Simulation summary

## cubic SiGe (F-43m), Si recoil, PKA coordinated by 4 Ge, 144-atom supercell, 0 K, recoil about 3° off [110] and 38° from the direction to a bonded neighbor, impact parameter 0.2 Å with the Si atom 3.9 Å ahead, single trajectory, PKA energy 20.6 eV
r²SCAN molecular dynamics results
number of germanium vacancies remaining: 0.00
number of silicon vacancies remaining: 1
number of displaced atoms remaining (interstitial, off-site or antisite): 4
number of same-species replacements: 0.00
final displacement of the primary knock-on atom: 7.2 Å